Computed values

CuCdAlS3 (Cm), V on Al's site
functional: the study of a defect (r2SCAN, along one configuration coordinate)
width of the defect's emission band at half its height, at 300 K: 0.35 eV
defect's Huang-Rhys factor: 11.0

Ag₂HgGeSe₃S (Cm, No. 8), Ni atom occupying an Ag lattice site (Ni_Ag)
functional: the study of a defect (r2SCAN+rVV10, along one configuration coordinate)
width of the defect's emission band at half its height, at 300 K: 0.23 eV
defect's Huang-Rhys factor: 7.2